{"compound": "orthorhombic Ba2ScP2", "space_group": "Ibam, orthorhombic", "method": "r2SCAN+rVV10", "Ba-5d N(EF) per eV per Ba atom": 0.83, "Sc-3d N(EF) per eV per Sc atom": 1.42, "P-3p N(EF) per eV per P atom": 0.078}
{"compound": "tetragonal Pd14GaSn", "space_group": "P4/mmm, tetragonal", "method": "r²SCAN", "Pd-4d N(EF) per eV per Pd atom": 0.90, "Ga-4s N(EF) per eV per Ga atom": 0.053, "Ga-4p N(EF) per eV per Ga atom": 0.19, "Sn-5s N(EF) per eV per Sn atom": 0.073, "Sn-5p N(EF) per eV per Sn atom": 0.22}
{"compound": "monoclinic Sc6Si2AsSe3", "space_group": "C2/m, monoclinic", "method": "r²SCAN", "Sc-3d N(EF) per eV per Sc atom": 0.32, "Si-3p N(EF) per eV per Si atom": 0.092, "As-4s N(EF) per eV per As atom": 0.001, "As-4p N(EF) per eV per As atom": 0.045, "Se-4p N(EF) per eV per Se atom": 0.042}
{"compound": "orthorhombic Ba2Pd3As", "space_group": "Pmm2, orthorhombic", "method": "r²SCAN", "Ba-5d N(EF) per eV per Ba atom": 0.24, "Pd-4d N(EF) per eV per Pd atom": 0.34, "As-4s N(EF) per eV per As atom": 0.030, "As-4p N(EF) per eV per As atom": 0.85}
{"compound": "La2Y3Ge4", "space_group": "P21/c", "method": "r²SCAN", "La-5d N(EF) per eV per La atom": 0.53, "La-4f N(EF) per eV per La atom": 0.056, "Y-4d N(EF) per eV per Y atom": 0.60, "Ge-4s N(EF) per eV per Ge atom": 0.016, "Ge-4p N(EF) per eV per Ge atom": 0.26}
{"compound": "monoclinic MgFe3Al9", "space_group": "C2/m, monoclinic", "method": "r²SCAN", "Fe-3d N(EF) per eV per Fe atom": 0.79, "Al-3p N(EF) per eV per Al atom": 0.19}
{"compound": "monoclinic Pd5AgAu12", "space_group": "C2/m, monoclinic", "method": "r²SCAN", "Pd-4d N(EF) per eV per Pd atom": 0.34, "Ag-4d N(EF) per eV per Ag atom": 0.041, "Au-5d N(EF) per eV per Au atom": 0.091}
{"compound": "monoclinic Ta5Nb4In2", "space_group": "C2/m, monoclinic", "method": "r²SCAN", "Ta-5d N(EF) per eV per Ta atom": 0.90, "Nb-4d N(EF) per eV per Nb atom": 1.03, "In-5s N(EF) per eV per In atom": 0.044, "In-5p N(EF) per eV per In atom": 0.35}